Computed values

Q: What does r2SCAN molecular dynamics give for a recoiling O atom in Si2N2O (sinoite structure, axes c < b < a, bonded to 2 Si, 200-atom cell at 0 K, kicked along [-0.18 0.26 1], 61° from pointing at a bonded neighbour, on a line that passes 1.3 Å from the N atom 2.5 Å ahead) (remark: not checked against measurements)?
A: The excess energy of the relaxed damaged cell over the undamaged cell following a recoil of 18.8 eV is 7.46 eV and the excess energy of the relaxed damaged cell over the undamaged cell following a recoil of 20.6 eV is 8.59 eV.

Q: What does DFT-r2SCAN give for a recoiling Sb atom in GaSb [F-43m] (bonded to 4 Ga, 144-atom cell at 0 K, kicked about 3° off [111], 68° from pointing at a bonded neighbour, on a line that passes 2.3 Å from the Ga atom 4.5 Å ahead, one trajectory after a recoil of 11.9 eV) (remark: not checked against measurements)?
A: The stored energy of the relaxed damage is 3.03 eV.

Q: What does HSE06 on r2SCAN geometries give for the P knock-on in GaP (gallium monophosphide) [F4̄3m] (bonded to 4 Ga, 144-atom cell at 0 K, kicked along [0.32 -0.48 1], 26° from pointing at a bonded neighbour, on a line that passes 1.0 Å from the Ga atom 2.1 Å ahead, one trajectory after a recoil of 39.1 eV) (remark: not checked against measurements)?
A: The stored energy of the relaxed damage is 5.36 eV.

Q: What does PBEsol on r2SCAN geometries give for a recoiling Te atom in Sb2Te3 (tetradymite structure, bonded to 3 Sb, 140-atom cell at 0 K, at r2SCAN+rVV10's lattice, kicked about 3° off [0001], 53° from pointing at a bonded neighbour, on a line that passes 2.3 Å from the Te atom 3.8 Å ahead, one trajectory after a recoil of 11.9 eV) (remark: not checked against measurements)?
A: The stored energy of the relaxed damage is 0.99 eV.

Task: estimate the DFT-r2SCAN result for the As knock-on in AlAs (aluminium arsenide) [F4̄3m] (bonded to 4 Al, 144-atom cell at 0 K, kicked about 3° off [100], 52° from pointing at a bonded neighbour, on a line that passes 1.9 Å from the Al atom 4.3 Å ahead, one trajectory after a recoil of 13.1 eV) (remark: not checked against measurements).
Answer: stored energy of the relaxed damage 5.72 eV